DFT results

r2SCAN+rVV10 run on PbGeI₄ (space group C2/m), 2D slab, 3 monolayers finished: CBM effective mass = 0.25 mₑ
r2SCAN+D3(BJ)-ATM run on Hf2TiSiO8 (space group I-4m2), Sc substituting for Ti, 1 in 4 (remark: doubtful: it includes the strain energy of another functional's geometry) finished: energy of substitution = 2.95 eV